{"compound": "reaction [RhCl(CO)2]2(g) → 2 Rh(s) + 2 C(s) + 2 CO2(g) + Cl2(g)", "method": "RPBE//rev-vdW-DF2", "remark": "this method missed its lab check, putting depositions too far uphill", "reaction free energy ΔG(T = 200 °C, pi = 1 bar for each gas) [eV]": 0.07, "reaction free energy ΔG(T = 300 °C, pi = 1 bar for each gas) [eV]": -0.10, "reaction free energy ΔG(T = 400 °C, pi = 1 bar for each gas) [eV]": -0.27}
{"compound": "reaction Ni(PF3)4(g) + SiH3CH3(g) → NiSi(s) + 4 PF3(g) + H2(g) + CH4(g)", "method": "optB88-vdW//rev-vdW-DF2", "remark": "this method missed its lab check, putting depositions too far uphill", "reaction free energy ΔG(T = 200 °C, pi = 1 bar for each gas) [eV]": -2.37, "reaction free energy ΔG(T = 300 °C, pi = 1 bar for each gas) [eV]": -2.93, "reaction free energy ΔG(T = 400 °C, pi = 1 bar for each gas) [eV]": -3.49}
{"compound": "reaction of Mo(PF3)6(g) with 2 SiCl4(g) and 4 H2(g) to give MoSi2(s), 6 PF3(g) and 8 HCl(g)", "method": "rev-vdW-DF2", "remark": "this method missed its lab check, putting depositions too far uphill", "reaction free energy ΔG(T = 200 °C, pi = 1 bar for each gas) [eV]": 1.57, "reaction free energy ΔG(T = 300 °C, pi = 1 bar for each gas) [eV]": 0.40, "reaction free energy ΔG(T = 400 °C, pi = 1 bar for each gas) [eV]": -0.74}